DFT results

normal Si–O bond close to the interface of nitrided SiO2 on Si(001), 0.9 Å into the amorphous SiO2 from interface 1, total charge 0, reaction: among the atoms of Si-O + H2O, a step that breaks O-H and forms Si-O and O-H
functional: r²SCAN + harmonic transition-state theory
remark: one path at one site in one model; a more direct path may be much lower; a higher saddle may be missing; only H's modes are counted, with one too many at the saddle; no tunnelling; not checked against measurements
kinetic isotope effect on the reverse rate, hydrogen over deuterium (at 125 °C): 1.0
kinetic isotope effect on the reverse rate, hydrogen over deuterium (at 400 °C): 1.0